Computed values

| compound | symmetry | theory | ΔH_f [eV atom⁻¹] |
|---|---|---|---|
| Zn2GeP2Cl2 | C2, #5 | PBE+D3(BJ) | -0.29 |
| InGa2AlAsN3 | Cm | r²SCAN | -0.38 |